Calculated properties

DFT-LDA run on triclinic C18H10F3NO6S4 (P-1), under 2 GPa (remark: doubtful) finished: hole effective mass (harmonic mean over directions) = 2.683 m0
GGA-PBEsol run on CoNi2Ag3Pt6 (Pm) finished: average volume per atom = 14.5 A^3/atom
MACE-MPA-0 (machine-learned potential) run on SrAu2GaAl (I-4m2) finished: average volume per atom = 22.2 A^3/atom
r2SCAN+rVV10 run on Sc2MnPt9 (I4/mmm), I4/mmm order with 67% unlike pairs (remark: not the ground state; doubtful: it includes the strain energy of another functional's geometry) finished: relative energy vs. P4/mmm ordering = 11.04 meV atom⁻¹
DFT-LDA run on tetragonal Li5PS (P4/mmm) finished: formation energy per atom = -1.01 eV atom⁻¹
HSEsol run on rhombohedral As2CrSe6 (R3), +2.4% equibiaxial strain in (0001), other strain components zero finished: magnetic moment per atom = 0.22 Bohr magnetons per atom
GW (G0W0 from HSE06) run on tetragonal Al4AsPSb2 (I-42m) finished: calculated minimum direct band gap = 1.812 eV
MACE-MPA-0 (machine-learned potential) run on orthorhombic intermetallic Ba4Sr6PdAu (Pmmm) (remark: without LO-TO splitting) finished: maximum zone-center phonon frequency (no LO-TO splitting) = 127 cm-1
r2SCAN-L run on hexagonal ZnPbTi4N2 (zinc lead titanium nitride) (P-6m2) finished: near-Fermi-level density of states (DOS, window half-width ≈ 0.2 eV) = 0.609 states/eV per atom
HSE06+D3(BJ) run on triclinic C6F8O4 (P-1), under 6 GPa finished: average volume per atom = 9.7 A^3/atom
r²SCAN run on tetragonal Na2MgTiS4 (sodium magnesium titanium sulfide) (I-42m) finished: formation energy per atom = -1.47 eV atom⁻¹
MS-PBEl run on cubic NaCrF6 (sodium chromium fluoride) (Fm-3m), using the NaMoF6 cell parameters finished: magnetic moment per atom = 0.12 Bohr magnetons per atom
GGA-PBEsol run on Rh2GeAs (Pmc21) finished: near-Fermi-level density of states (DOS, window half-width ≈ 0.2 eV) = 0.190 states/eV per atom
r²SCAN run on Sr2OsBiO6 (R-3), on the lattice of Ba2OsBiO6 finished: arithmetic mean of the Voigt and Reuss shear moduli = 40.21 GPa, Hill Young's modulus E_H = 106.9 GPa, elastic tensor component C11 = 177.0 GPa, elastic tensor component C12 = 83.49 GPa, elastic tensor component C13 = 65.24 GPa, elastic tensor component C33 = 158.6 GPa
GGA-PBEsol run on Cd3SbCl3 (Pm) finished: m_e* = 0.18 m0
MACE-MPA-0+D3(BJ) (machine-learned potential) run on rhombohedral SrNiH6 (strontium nickel hydride) (R-3m) finished: average volume per atom = 9.1 A^3/atom